Formula & Symmetry & Functional & Remark & Bulk modulus [GPa] & lab value \\
\hline
In$_3$As$_2$Sb & Imm2 & GGA-PBE & - & 44 & - \\
In$_2$GaAs$_3$ & Imm2 & GGA-PBEsol & - & 59 & - \\
CdI2-type VCl$_2$ & - & PBE+D3(BJ) & not the ground state & 28 & bulk modulus = 22.5 GPa \\
Mn$_3$S$_2$Te & P3m1 & SevenNet-0 (machine-learned potential) & not the ground state & 55 & - \\
PbBi & P4/mmm & PET-OMAD-S (machine-learned potential) & - & 50 & - \\
KYHf$_2$O$_6$ & Fm-3m & GGA-PBE & - & 165 & - \\
PbSi$_5$Ge$_6$ & Pmm2 & PET-OMAD-S (machine-learned potential) & - & 68 & - \\
Ga$_2$InP$_2$Sb & P3m1 & DFT-LDA & - & 68 & - \\
La$_2$CoAlO$_6$ & P4/mmm & CHGNet 0.3.0 (machine-learned potential) & - & 144 & - \\
Al3V3N8 & P-6 & MACE-MPA-0 (machine-learned potential) & - & 135 & - \\
Pt$_2$PdNiSi$_4$ & Pm & MACE-MPA-0 (machine-learned potential) & - & 171 & - \\
CdSnSeTe & P3m1 & PET-OMAD-S (machine-learned potential) & - & 33 & - \\
SiC & Imm2 & GFN1-xTB (tight binding) & - & 187 & SiC (phase not stated): bulk modulus = 214 GPa (ceramic, armour-grade tile, density 3.155 g/cm3, ultrasonic) \\
Cd$_2$GaTaP$_4$ & Pmm2 & PET-OMat-S (machine-learned potential) & - & 62 & - \\
RbGeBr2I & P4/mmm & PET-OMAD-S (machine-learned potential) & - & 23 & - \\
ordered Cd$_{0.5}$Zn$_{0.5}$WO$_4$ & P2 & PET-OMAD-S (machine-learned potential) & - & 132 & - \\
Li2VAlO4 & P2/m & SevenNet-0 (machine-learned potential) & - & 99 & - \\
L12 TiCo$_3$ & Pm-3m & PET-OMat-S (machine-learned potential) & - & 177 & - \\
CsCl-type AlCo & - & GGA-PBEsol & - & 195 & bulk modulus = 162 GPa (CsCl type) \\
In$_2$AuSb$_3$ & P-3m1 & r²SCAN & - & 53 & - \\
Pd & Fd-3m & PET-OMat-S (machine-learned potential) & - & 151 & Pd (Fm-3m): bulk modulus = 182 GPa (293 K) \\
CoRu$_3$Ge$_2$Si$_2$ & Pm & MACE-MPA-0 (machine-learned potential) & - & 182 & - \\
In4Al2B2Sb3As5 & P1 & PET-OMAD-S+D3(BJ) (machine-learned potential) & - & 65 & - \\
Mo & Im-3m & GGA-PBE & - & 263 & bulk modulus = 261 GPa (bcc) \\